First-principles data

Task: estimate the r²SCAN result for Ni3Cu4Au2 (C2/m).
Answer: minimum Ni–Ni interatomic distance 2.49 Å, minimum Cu–Cu interatomic distance 2.50 Å, distance between the nearest nickel and copper atoms 2.52 Å and distance between the nearest nickel and gold atoms 2.58 Å

Q: What does r²SCAN give for tetragonal ordered Sr₀.₅Ca₀.₅Mg₀.₅Zn₀.₅ (P4mm, tetragonal)?
A: The distance between the nearest calcium and zinc atoms is 3.17 Å, the distance between the nearest strontium and zinc atoms is 3.39 Å and the distance between the nearest calcium and magnesium atoms is 3.43 Å.

Q: What does r²SCAN give for tetragonal Pd₂ScSb (I4/mmm, tetragonal)?
A: The distance between the nearest palladium and antimony atoms is 2.88 Å and the distance between the nearest scandium and palladium atoms is 2.88 Å.

Task: estimate the r²SCAN result for monoclinic PuTl₂NaF₆ (C2/m, monoclinic).
Answer: distance between the nearest plutonium and fluorine atoms 2.26 Å, distance between the nearest sodium and fluorine atoms 2.28 Å and distance between the nearest thallium and fluorine atoms 2.71 Å

Q: What does r2SCAN+U give for triclinic PuK₂Cl₄F₂ (P1̄, triclinic)?
A: The distance between the nearest plutonium and fluorine atoms is 2.12 Å, the distance between the nearest plutonium and chlorine atoms is 2.63 Å and the distance between the nearest potassium and fluorine atoms is 2.68 Å.

Q: What does r²SCAN give for tetragonal Cu₃NiCa₂Sb₄ (P4̄m2, tetragonal)?
A: The distance between the nearest copper and antimony atoms is 2.52 Å, the distance between the nearest nickel and antimony atoms is 2.60 Å and the distance between the nearest calcium and nickel atoms is 3.29 Å.

Q: What does r²SCAN give for Mg2Pd3Pt (Cmmm)?
A: The distance between the nearest magnesium and palladium atoms is 2.69 Å and the distance between the nearest palladium and platinum atoms is 2.75 Å.

Task: estimate the r²SCAN result for tetragonal IrCoCr₂ (P4/mmm, tetragonal).
Answer: distance between the nearest cobalt and iridium atoms 2.59 Å and minimum Cr–Cr interatomic distance 2.59 Å

Q: What does r²SCAN give for monoclinic Am₅As₂O₁₀Cl (C2/m, monoclinic)?
A: The distance between the nearest arsenic and oxygen atoms is 1.76 Å, the distance between the nearest americium and oxygen atoms is 2.27 Å and the distance between the nearest arsenic and chlorine atoms is 3.23 Å.

Task: estimate the r2SCAN+U result for triclinic Mn₈O₁₀Cl₃ (P1, triclinic).
Answer: distance between the nearest manganese and oxygen atoms 1.83 Å and distance between the nearest manganese and chlorine atoms 2.56 Å

Task: estimate the r²SCAN result for monoclinic Ir₃Rh₂S₈ (C2/m, monoclinic).
Answer: distance between the nearest rhodium and sulfur atoms 2.28 Å and distance between the nearest iridium and sulfur atoms 2.33 Å

Task: estimate the r²SCAN result for tetragonal InMn₂Zr₃ (P4/mmm, tetragonal).
Answer: distance between the nearest zirconium and manganese atoms 2.93 Å and minimum In–In interatomic distance 3.12 Å

Task: estimate the r²SCAN result for trigonal Ti₆N (P3̄1m, trigonal).
Answer: distance between the nearest titanium and nitrogen atoms 2.08 Å

Task: estimate the r²SCAN result for Cs2ZrAs2O6 (P-3m1).
Answer: distance between the nearest arsenic and oxygen atoms 1.78 Å, distance between the nearest zirconium and oxygen atoms 2.14 Å and distance between the nearest cesium and oxygen atoms 3.26 Å

Task: estimate the r2SCAN+U result for orthorhombic PuRb₂CsCl₅ (Immm, orthorhombic).
Answer: distance between the nearest plutonium and chlorine atoms 2.75 Å, distance between the nearest rubidium and chlorine atoms 3.23 Å and distance between the nearest cesium and chlorine atoms 3.89 Å

Q: What does r²SCAN give for Sc3RhIn3Sn2 (P-62m)?
A: The distance between the nearest rhodium and indium atoms is 2.74 Å, the distance between the nearest scandium and rhodium atoms is 2.84 Å and the distance between the nearest indium and tin atoms is 2.86 Å.

Task: estimate the r2SCAN+U+rVV10 result for monoclinic CrRbH₂F₆ (C2/c, monoclinic).
Answer: distance between the nearest hydrogen and fluorine atoms 0.97 Å, distance between the nearest chromium and fluorine atoms 1.87 Å and distance between the nearest rubidium and fluorine atoms 2.78 Å

Task: estimate the r2SCAN+rVV10 result for orthorhombic AgCeRbSe₃ (Cmcm, orthorhombic).
Answer: distance between the nearest silver and selenium atoms 2.59 Å, distance between the nearest cerium and selenium atoms 2.88 Å and distance between the nearest rubidium and selenium atoms 3.41 Å

Q: What does r²SCAN give for tetragonal IrRuTi₂ (P4/mmm, tetragonal)?
A: The distance between the nearest titanium and ruthenium atoms is 2.66 Å and the distance between the nearest titanium and iridium atoms is 2.68 Å.

Task: estimate the r²SCAN result for orthorhombic Ga₃Zn₂Ag (Fddd, orthorhombic).
Answer: distance between the nearest silver and gallium atoms 2.53 Å and distance between the nearest zinc and gallium atoms 2.53 Å

Task: estimate the r²SCAN result for Sc6ZnIn (P4/mmm).
Answer: minimum Sc–Sc interatomic distance 3.10 Å, distance between the nearest scandium and zinc atoms 3.10 Å and distance between the nearest scandium and indium atoms 3.16 Å

Q: What does r2SCAN+rVV10 give for monoclinic In₂Sr₃As₄ (C2/c, monoclinic)?
A: The distance between the nearest indium and arsenic atoms is 2.62 Å and the distance between the nearest strontium and arsenic atoms is 3.03 Å.

Q: What does r²SCAN give for Nb5Ni4As4 (I4/m)?
A: The distance between the nearest nickel and arsenic atoms is 2.29 Å and the distance between the nearest niobium and arsenic atoms is 2.65 Å.

Task: estimate the r2SCAN+rVV10 result for monoclinic Ag₂CO₂Br₂ (C2/m, monoclinic).
Answer: distance between the nearest carbon and oxygen atoms 1.16 Å and distance between the nearest silver and bromine atoms 2.70 Å